Q: What does PBEsol ΔSCF on r2SCAN+rVV10 geometries give for an N atom (in C3H8N; bonded to 2 C, and to Al of the surface) of reacted Hf(NEtMe)4 (split into C9H24HfN3 (on Al and N) and C3H8N (on Al)) on pristine AlN (10-10) facet (coverage 0.59 × 10¹⁴ cm⁻²) (remark: not checked against measurements; other products may be lower)?
A: The change in N 1s binding energy from its value for N bonded to 2 C and one Hf in tetrakis(ethylmethylamido)hafnium(IV) vapour is -0.02 eV.

Q: What does r2SCAN ΔSCF on r2SCAN+rVV10 geometries give for an N atom (bonded to N) of intact adsorbed N2 on pristine cobalt (0001) substrate (coverage 1.19 × 10¹⁴ cm⁻²) (remark: not checked against measurements)?
A: The N 1s XPS BE shift (ref. N bonded to N in N2 gas, adsorbate-free surface WF added) is -6.05 eV, the N 1s XPS shift, initial-state part (ref. N bonded to N in N2 gas, Φ of adsorbate-free surface added) is 0.01 eV and the final-state term of the N 1s CLS (ref. N bound to N in gas-phase N2, adsorbate-free surface WF added) is -6.06 eV.

Task: estimate the PBEsol ΔSCF on r2SCAN+rVV10 geometries result for an N atom (bonded to 2 H and C, and to Hf of the surface; donating an H bond to O) of intact adsorbed aniline on fluorinated monoclinic HfO2(001), with 7.6 bridging F per nm² (coverage 0.95 per nm²) (remark: not checked against measurements; one of several forms of this termination; the surface is metastable, as it has a lower form).
Answer: ΔE_B(N 1s) relative to N bound to 2 H and C in aniline vapor 0.56 eV

Q: What does HSE06 ΔSCF on r2SCAN+rVV10 geometries give for an N atom (in a molecule with no bond to the surface; bonded to H, N and C; accepting an H bond from O, donating an H bond to O) of intact adsorbed MeNHNH2 on (101) surface of α-cristobalite SiO2 with a single-silanol density of 4.9 nm⁻² (coverage 0.61 × 10¹⁴ cm⁻²) (remark: not checked against measurements)?
A: The core-level N 1s binding-energy shift (relative to N bonded to H, N and C in gaseous MeNHNH2) is 0.59 eV.